Calculated properties

Compound & Space group & System & Functional & Remark & Substitution energy [eV] \\
\hline
UOS & P4/nmm & Br$_{S}$, 1 out of 8 & optPBE-vdW & doubtful: it includes the strain energy of another functional's geometry & 0.48 \\
AgCu$_{2}$PS$_{4}$ & Pmn2$_{1}$ & Ti$_{P}$, 1 out of 4 & GGA-PBEsol & - & -2.18 \\
Cu$_{2}$HgSiSe$_{2}$Te$_{2}$ & C2 & Br$_{Te}$, 1 out of 8 & r²SCAN & doubtful & 0.22 \\
ZnMn$_{2}$Te$_{4}$ & I4$_{1}$/amd & Cd$_{Zn}$, 1 out of 4 & GGA-PBEsol & - & 0.20 \\
Y$_{3}$NiAl$_{3}$ & P-1 & Au$_{Ni}$, 1 out of 4 & LDA & doubtful: it includes the strain energy of another functional's geometry & -0.50 \\
SnSb$_{2}$Te$_{4}$ & R-3m & Pb$_{Sn}$, 1 out of 4 & LDA & - & -0.09 \\
MgGeP2 & I-42d & In substituting for Mg, 1 in 10 & r²SCAN & - & 1.80 \\
Mg$_{2}$AgInSe$_{4}$ & Cm & Cu$_{Ag}$, 1 out of 4 & r²SCAN & - & -0.03 \\
AgCuHgGeTe$_{4}$ & I-4 & Sb$_{Ge}$, 1 out of 4 & r²SCAN+SOC & doubtful: it includes the strain energy of another functional's geometry & 0.63 \\
Y2Cr2CSi2 & C2/m & Sb substituting for Si, 1 in 8 & HSE & - & 0.84 \\
Mg$_{3}$Gd & Fm-3m & Ca$_{Gd}$, 1 out of 8 & MS0 & not the ground state; doubtful: it includes the strain energy of another functional's geometry & -0.15 \\
NbAu$_{2}$ & P6/mmm & Mn$_{Nb}$, 1 out of 9 & OFR2 & doubtful: it includes the strain energy of another functional's geometry & 0.85 \\